Ba4Cu7Sn19 in I-43m; r²SCAN+rVV10; ΔHf -0.20 eV per atom
PbMnVO5 in Pbam; DFT (r2SCAN); shear modulus of elasticity 47 GPa; Young's modulus E 124 GPa
Gd2FeOsB4 in P2_1/m; DFT (r2SCAN); net magnetization 1.52 μB per atom
CsLuCdSe3 in Cmcm; HSEsol; ε_inf 5.04; minimum optical phonon frequency at q = 0 35 1/cm; maximum zone-center phonon frequency with LO-TO splitting 228 1/cm